Calculated properties

RPBE//r2SCAN+rVV10 predicts that the reaction O-SiH2I* + H2O + H2O → O-SiH2(OH)* + HI + H2O (co-reactant's ligand exchange; following O-H* + SiH2I2 → O-SiH2I* + HI; the grafted Si is bonded to one O of the surface) on α-cristobalite SiO2(101) with 4.9 single silanols per nm² (1.63 nm² cell) (remark: not checked against measurements) has a co-adsorption energy of the two molecules in the initial state, with negative values meaning binding of -0.66 eV, a reaction energy from separated reactants to separated products of -0.09 eV, an E_rxn at the most stable site found (separated products vs. separated reactants) of -0.34 eV, a reaction energy from separated reactants to adsorbed products, before desorption of -0.49 eV and a combined desorption energy of both gas-phase products of 0.39 eV.